With HSE06 (relaxed in HSE06), we obtain for interstitial H in amorphous In-Hf-Zn-O with an In:Hf:Zn atomic ratio of 3:1:2 (sample #3, 145 atoms) (remark: a learned potential made the glass; not checked against measurements; the RPA puts such levels lower in energy) a (+1/-1) CTL below the CBM (minimum-energy site for each charge, hydridic H only at -1) of -0.65 eV and a trap depth below EC of the (+1/-1) level, with the energetically preferred site taken for each charge of -0.32 eV.
With HSE06 (relaxed in HSE06), we obtain for an interstitial O₂ molecule in amorphous In-Ga-Zn oxide (In:Ga:Zn = 1:1:2) (void-adjacent site whose q = 0 configuration is triplet O₂ with neither O metal-bound) (remark: a learned potential made the glass; not checked against measurements, and a related check on crystals missed; one site in one model; includes a lasting rearrangement of the glass) a (0/2-) transition level below the conduction band of 0.60 eV, a (0/1-) acceptor level below the conduction band of 0.67 eV and a (1-/2-) double acceptor level below the conduction band of 0.54 eV.
Calculations on interstitial H in amorphous In-Si oxide (In:Si = 5:1) (155-atom sample no. 6) with HISS (remark: a learned potential made the glass; not checked against measurements) yield a (+1/-1) CTL below the CBM (minimum-energy site for each charge, hydridic H only at -1) of -0.76 eV and a trap depth below EC of the (+1/-1) level, with the energetically preferred site taken for each charge of -0.26 eV.
With r²SCAN, we obtain for interstitial O in amorphous Ga-Zn oxide (Ga:Zn = 1:2) (at a site where it rests at charge 0 as a peroxide ion, with O bonded to Zn at 1.97 Å, Ga at 2.21 Å, Zn at 2.24 Å, and O bonded to Zn at 1.93 Å, Zn at 2.00 Å) (remark: a learned potential made the glass; not checked against measurements, and a related check on crystals missed; the RPA puts such levels lower in energy; one site in one model; includes a lasting rearrangement of the glass) a (0/2-) transition level below the conduction band of 1.29 eV.
With HISS, we obtain for self-trapped holes (a peroxide at charge +2) in amorphous In-Ga oxide (In:Ga = 1:5) (VBM-site average) (remark: a learned potential made the glass; not checked against measurements, and a related check on crystals missed) a (2+/0) transition level below the conduction band of 2.60 eV and a (2+/0) transition level above the valence band of 1.51 eV.
With HSE06, we obtain for nickel at an interstitial site (Niᵢ) in ScAl₇N₈ in Cm (alloy with an ordered atomic arrangement) (remark: a lower state may be missing; less sure for a partly filled d or f shell; a charge may not be stable; the host's gap may be too narrow; this method missed its lab check) a (1-/2-) double acceptor level below the conduction band of 0.04 eV.
Calculations on interstitial H in amorphous In-Sn-Zn-O with an In:Sn:Zn atomic ratio of 1:1:1 (site-averaged) with DD-PBE0 (remark: a learned potential made the glass; not checked against measurements; some of its traps are shallow in r2SCAN, and may ionise in a larger cell) yield a (1+/1-) transition level below the conduction band of -0.58 eV and an energy of the conduction band minimum relative to the (+1/-1) transition level, after any downhill hop at each charge of -0.61 eV.
Calculations on interstitial oxygen in amorphous gallium zinc oxide (Ga:Zn = 1:1) (at a site where it rests at charge 0 as a peroxide ion, with O bonded to Zn at 1.96 Å, Zn at 2.07 Å, and O bonded to Zn at 2.03 Å, Zn at 2.16 Å, Zn at 2.19 Å, Zn at 2.42 Å) with DD-PBE0 (remark: a learned potential made the glass; not checked against measurements, and a related check on crystals missed; one site in one model; may include the glass's own relaxation) yield a (0/2-) transition level below the conduction band of 2.08 eV and a (0/2-) transition level above the valence band of 1.96 eV.
With DD-RSH-CAM, we obtain for magnesium at an interstitial site (Mgᵢ) in GaAl₇N₈ in Cm (alloy with an ordered atomic arrangement) (remark: a lower state may be missing; the carriers may be the host's own; this method missed its lab check) a (2+/0) transition level below the conduction band of 1.12 eV.
With rev-vdW-DF2, we obtain for an adatom of Ge on free-standing monolayer h-BN (remark: the conduction band edge is a weakly bound state; such values missed their lab check) a (2+/1+) double donor level below the conduction band of 6.24 eV, a (1+/0) donor level below the conduction band of 3.78 eV and a (0/1-) acceptor level below the conduction band of 0.19 eV.
With HISS, we obtain for interstitial O in amorphous In-Ga-Zn oxide (In:Ga:Zn = 3:2:1) (at a site where it rests at charge 0 as a peroxide ion, with O bonded to Ga at 1.88 Å, In at 2.26 Å, and O bonded to In at 2.10 Å, In at 2.24 Å) (remark: a learned potential made the glass; not checked against measurements, and a related check on crystals missed; one site in one model) a (0/2-) transition level below the conduction band of 1.23 eV and a (0/2-) transition level above the valence band of 2.14 eV.
With HISS, we obtain for self-trapped holes (a peroxide at charge +2) in amorphous In-Ga-Zn oxide (In:Ga:Zn = 2:3:1) (within a few Å of an O site at EV, initially d(O–Ga) = 1.86 Å, d(O–Zn) = 1.88 Å and d(O–In) = 2.06 Å) (remark: a learned potential made the glass; not checked against measurements, and a related check on crystals missed; one site in one model) a (2+/0) transition level below the conduction band of 2.12 eV and a (2+/0) transition level above the valence band of 1.45 eV.